DFT results

compound; case; method; remark; electronic adsorption energy ΔE_ads, exothermic negative [eV]
2,2,6,6-tetramethyl-3,5-heptanedione (enol) adsorbed on Si(100)-(2×1), with one OH and one H on each dimer, and every OH on the same side of the row; intact molecule, surface coverage 0.42 nm^-2; ωB97M-V//r²SCAN+rVV10; not checked against measurements; -0.90
CH2 adsorbed on the fluorinated α-Al2O3(0001) surface with a bridging F density of 15.3 nm⁻²; intact molecule, surface coverage 0.73 nm^-2; ωB97M-V//r²SCAN+rVV10; "not checked against measurements; at best metastable, as a reacted form is lower in r2SCAN+rVV10; a bond of the surface opens"; -0.47